## bare Ru(0001), surface Ru atom (bonded to 9 Ru, and to Cl of the adsorbate; level with the adsorbate-free surface's top heavy atom; one of 3 alike) beside intact adsorbed SiHCl3, coverage 0.99 per nm²
r2SCAN+rVV10 results
remark: at best metastable, as a reacted form is lower
lower end of the Ru–Ru bond-length range: 2.58 Å
longest Ru–Ru bond: 2.75 Å
Ru(surface)-Cl(adsorbate) bond distance: 2.68 Å